Simulation summary

Within HSE06, Ti on B's site in BN (F-43m) (charge 0, spin 1/2, about D2d symmetry, nucleus: B with 4 N at 1.55 to 1.57 Å, 4.44 Å from the atom with the most spin, mean of 8 alike) is found to have a quadrupole coupling eQVzz/h of ¹¹B of -0.11 MHz and a net spin on the atom (in its Voronoi cell) of 0.000 electrons.